formula  space group  system  functional  formation energy [eV/atom]  expt.
Cu$_{3}$O$_{5}$Sr$_{2}$  Cmmm  -  r²SCAN  -1.70  -
CLa$_{6}$N$_{2}$  C2/m  -  r²SCAN+rVV10  -0.78  -
F$_{4}$Mn  Cmce  -  r²SCAN+U+rVV10  -2.38  F4Mn (phase not stated): formation enthalpy = -1108 kJ/mol (298 K)
Cu$_{3}$V$_{0.5}$P$_{1.5}$O$_{8}$  P-1  statistically disordered mixed crystal  r²SCAN  -1.67  -
Ga$_{4}$HgSb$_{4}$Se  R3m  -  r²SCAN+rVV10  -0.23  -
Ga$_{2}$P$_{4}$Sr$_{3}$  C2/c  -  r²SCAN  -1.05  -
Nb$_{2}$S$_{6}$W  C2/m  -  r²SCAN+rVV10  -1.01  -
GaP  -  -  r²SCAN  -0.53  formation enthalpy = -100.2 kJ/mol (zincblende, 298 K)
Ti3GaC2  P63/mmc  -  r²SCAN  -0.93  -
Y$_{0.762}$Mg$_{0.238}$NiSb  F-43m  statistically disordered mixed crystal  r²SCAN  -0.83  -
C$_{2}$La$_{3}$  P-3m1  -  r²SCAN+rVV10  -0.19  -
pyrochlore Y2Ti2O7  Fd-3m  -  r²SCAN  -3.65  formation enthalpy = -3874 kJ/mol (298 K)